Calculations on AlTi4N4 (space group I4/m) with GFN1-xTB (tight binding) (remark: without LO-TO splitting) yield a highest optical phonon frequency at Γ of 467 cm-1.
With r2SCAN, we obtain for SnInAu2 (space group P4/mmm) (remark: without LO-TO splitting) a highest optical phonon frequency at Γ of 169 cm-1.
Calculations on Cr2Ir3Zn (space group P4/mmm) with MACE-MPA-0 (machine-learned potential) (remark: without LO-TO splitting) yield a highest optical phonon frequency at Γ of 286 cm-1.
With PET-MAD-S 1.6 (machine-learned potential), we obtain for InCaBr6 (space group Fm-3m) (remark: without LO-TO splitting) a highest optical phonon frequency at Γ of 192 cm-1.
With EAM (force field), we obtain for Pd7W (space group Fm-3m) (remark: without LO-TO splitting) a highest optical phonon frequency at Γ of 208 cm-1.
Calculations on AuVZr2 (space group P4/mmm) with MACE-MPA-0 (machine-learned potential) (remark: without LO-TO splitting) yield a highest optical phonon frequency at Γ of 163 cm-1.
With SevenNet-l3i5 (machine-learned potential), we obtain for ordered Zr0.75Ti0.25Bi (space group P3m1) (remark: without LO-TO splitting) a highest optical phonon frequency at Γ of 204 cm-1.
Calculations on AgCuSb2N4 (space group I-4) with MACE-MPA-0 (machine-learned potential) (remark: without LO-TO splitting) yield a highest optical phonon frequency at Γ of 515 cm-1.